Task: estimate the r2SCAN+rVV10 result for an Al atom (in C4H10AlO; bonded to O and C, and to Si of the surface) of the adsorbed product of the step Si-H* + AlMe2(OiPr) → Si-AlMe(OiPr)* + CH4 on Si0.5Ge0.5(100)-(2×1), with one H on each dimer atom (coverage 0.82 per nm²) (remark: one random arrangement of the alloy; the product may have lower forms).
Answer: internuclear distance of the aluminum-oxygen bond 1.69 Å, internuclear distance of the aluminum-carbon bond 1.94 Å, Al(adsorbate)-Si(surface) bond distance 2.45 Å and Δz above the uppermost heavy atom of the adsorbate-free surface 2.2 Å

Q: What does PBEsol at r2SCAN's lattice give for a pair made of an O vacancy and an Al dopant on a Sc site in cubic Sc2O3 [#206] (C1-symmetric defect with net charge +1)?
A: The d_min(Al–O) at the defect is 1.852 Å.

Task: estimate the r2SCAN+rVV10 result for an Al atom (in C4H10AlO; bonded to O and C, and to 2 Ir of the surface) of the adsorbed product of the step AlMe2(OiPr) → AlMe(OiPr)* + Me* on bare Ir(111) slab (adsorbate coverage of 0.98 per nm²) (remark: the product may have lower forms).
Answer: internuclear distance of the aluminum-oxygen bond 1.80 Å, internuclear distance of the aluminum-carbon bond 1.95 Å, shortest Al(adsorbate)–Ir(surface) bond length 2.51 Å, maximum bond length r_max(Al–Ir_surf) 2.54 Å and Δz above the uppermost heavy atom of the adsorbate-free surface 2.1 Å